Q: What does r2SCAN+rVV10 give for Pm3̄m HoRh(110)/Fm3̄m RbCl(100), fit 2?
A: The shortest distance across is 2.84 Å and the interface dipole is 1.99 eV.

Task: estimate the r2SCAN+rVV10 with HSE06 band edges result for an Ibam SiSe₂(010)/P3̄m1 HfS₂(0001) stack.
Answer: valence offset (film less substrate) 0.425 eV and conduction offset (film less substrate) 1.24 eV